Al(CH<sub>3</sub>)<sub>3</sub>* decomposition to Al(CH<sub>3</sub>)<sub>2</sub>* + CH<sub>3</sub>* on an Al-terminated γ-TiAl(110) slab / RPBE//rev-vdW-DF2 (remark: this method puts whole depositions too far uphill) / Δ<sub>r</sub>E for separately adsorbed species: -0.05 eV
Si(100)-(2×1), with one F on each dimer atom, etch step (*Si)2(*SiF)SiF + F2(g) → (*Si)(*SiF)SiF2 + *SiF (F2 breaking the Si-Si back bond; doped with As; As in place of a subsurface Si, two bonds from the site), 1.18 nm² cell / rev-vdW-DF2//r2SCAN+rVV10 (remark: not checked against measurements; a state is metallic, and so sensitive to the k-mesh; for very heavy doping, and the dopant's effect is uncertain by about 0.1 eV) / product energy minus the sum of the isolated reactant energies: -6.69 eV
reaction cyclo[C(C(C)(CH))CHCHCCHCH]* → CHCHC(C(C)(CH))CHCHC* on Ru(10-11) / RPBE//rev-vdW-DF2 (remark: not checked against measurements) / Δ<sub>r</sub>E for separately adsorbed species: -0.32 eV
the reaction CH2OH* → HCHO* + H* on Al/Ir-terminated IrAl(110) / optB88-vdW//rev-vdW-DF2 (remark: not checked against measurements) / Δ<sub>r</sub>E for separately adsorbed species: -0.34 eV
H<sub>2</sub>* + Cl* → HCl* + H* step on the Si-terminated (112) facet of tetragonal MoSi<sub>2</sub> / r2SCAN+rVV10//rev-vdW-DF2 (remark: not checked against measurements) / Δ<sub>r</sub>E for separately adsorbed species: 0.75 eV
splitting of chemisorbed SiHCH3 into adsorbed SiCH3 and a hydrogen adatom on Si-terminated Mo3Si(110) / RPBE//rev-vdW-DF2 (remark: not checked against measurements) / Δ<sub>r</sub>E for separately adsorbed species: 0.30 eV
loss of one CH<sub>3</sub>CH(CH<sub>2</sub>)CH<sub>3</sub> ligand from Al(CH<sub>3</sub>CH(CH<sub>2</sub>)CH<sub>3</sub>)2(Cp)* to give Al(CH<sub>3</sub>CH(CH<sub>2</sub>)CH<sub>3</sub>)(Cp)* and CH<sub>3</sub>CH(CH<sub>2</sub>)CH<sub>3</sub>* on the Al/Sc termination of Al<sub>3</sub>Sc(111) / optB88-vdW//rev-vdW-DF2 (remark: this method puts whole depositions too far uphill) / Δ<sub>r</sub>E for separately adsorbed species: -0.08 eV
SiH<sub>3</sub>(a) → SiH<sub>2</sub>(a) + H(a) step on the C49-TiSi<sub>2</sub>(021) slab terminated by Si (bulk cell with a < c < b) / RPBE//rev-vdW-DF2 (remark: not checked against measurements) / Δ<sub>r</sub>E for separately adsorbed species: 0.04 eV
Ru(PF<sub>3</sub>)<sub>3</sub>* → Ru(PF<sub>3</sub>)<sub>2</sub>* + PF<sub>3</sub>* on Al-terminated RuAl(100) / RPBE//rev-vdW-DF2 (remark: this method puts whole depositions too far uphill; an adsorbate has partly split) / Δ<sub>r</sub>E for separately adsorbed species: -0.26 eV
breakdown of CH<sub>3</sub>C(CH<sub>2</sub>)O already adsorbed on copper (111) into CH<sub>3</sub>CO* and CH<sub>2</sub>* / rev-vdW-DF2 (remark: not checked against measurements) / Δ<sub>r</sub>E for separately adsorbed species: 1.52 eV
formation of surface-bound Ni(Me-amd) and CH<sub>3</sub>NC(CH<sub>3</sub>)NCH<sub>2</sub> species from adsorbed Ni(CH<sub>3</sub>NC(CH<sub>3</sub>)NCH<sub>2</sub>)(Me-amd) on the Ni/Si-terminated NiSi(111) facet, Me-amd: N,N'-dimethylacetamidinate / optB88-vdW//rev-vdW-DF2 (remark: this method puts whole depositions too far uphill) / Δ<sub>r</sub>E for separately adsorbed species: -0.28 eV
Si0.5Ge0.5(100)-(2×1), with one Cl on each dimer atom, etch step (*Si)SiCl3 → *SiCl + SiCl2(g) (SiCl2 leaving; once the site has reacted with 2 Cl2), 1.22 nm² cell / RPBE//r2SCAN+rVV10 (remark: not checked against measurements; includes the strain of a crowded layer; one random arrangement of the alloy) / reaction energy to the separated products, at the best site found: -0.84 eV / ΔE<sub>rxn</sub> (to adsorbed products): 0.02 eV
the reaction SiF4* → SiF3* + F* on Mo(321) precovered with 16.2 Si per nm², 1.11 nm² cell / optB88-vdW//rev-vdW-DF2 (remark: not checked against measurements; the surface itself rearranges) / Δ<sub>r</sub>E for separately adsorbed species: -0.30 eV
breakdown of CCCCC already adsorbed on iridium (111) into CCC* and C2* / r2SCAN+rVV10//rev-vdW-DF2 (remark: not checked against measurements) / Δ<sub>r</sub>E for separately adsorbed species: 0.11 eV
OH-terminated amorphous HfO<sub>2</sub> (6.7 OH nm⁻²), reaction O-H* + Ti(NMe2)4 → O-Ti(NMe2)3* + HNMe2 (Ti(NMe2)4 = tetrakis(dimethylamido)titanium), A = 1.19 nm² per cell / r2SCAN+rVV10 (remark: not checked against measurements; one patch of a glass that a learned potential made; other bonds change too) / final-state energy with products adsorbed, relative to reactants at infinite separation: -2.64 eV / reaction energy including product desorption, relative to the separated reactants: -1.77 eV / ΔE<sub>des</sub> (gaseous product): 0.87 eV
Si<sub>32</sub>C<sub>16</sub>O<sub>48</sub>H<sub>32</sub> model of organosilicate glass (SiCOH) in which one bridge in four is CH<sub>2</sub>, reaction Si-O + H2 → Si-H + H-O of one molecule with one Si-O bond, lowest obtained in a survey of bonds of the same type / rev-vdW-DF2 on r2SCAN+rVV10 geometries (remark: the same calculation in r2SCAN+rVV10 missed its lab check on reaction energies; the glass is a bond-switching model) / energy change on reaction, starting from the free gas and the gas-free glass (negative when favoured): 0.74 eV